Computed values

| Crystal | Symmetry | Theory | Remark | Result |
|---|---|---|---|---|
| TiRh₇ | Fm3̄m, no. 225 | HSEsol | - | volume 13 Å³/atom |
| Al5P2As2Sb | Imm2 | r2SCAN | - | lowest optical phonon at the zone centre (negative if imaginary) 65.79 cm⁻¹; mean lattice thermal conductivity at 300 K 33.32 W/(m K); mean lattice thermal conductivity at 300 K with a single isotope of each element 33.63 W/(m K) |
| SrNi₂In₃ | P6/mmm, no. 191 | LAK | - | formation energy -0.2 eV/atom |
| BiScS₃ | P2₁/m, no. 11 | PBEsol | without LO-TO splitting | highest zone-center phonon frequency 338 cm-1 |